First-principles data

cubic intermetallic RhPdIn2 (Fm-3m) | LAK (remark: doubtful: it includes the strain energy of another functional's geometry) | relative energy E_rel vs. the P4/mmm (form 1) polymorph 8.78 meV/atom
double perovskite Sr2AlTaO6 (Fm-3m) | PBEsol | relative energy E_rel vs. the P4/mmm (form 1) polymorph -45.46 meV/atom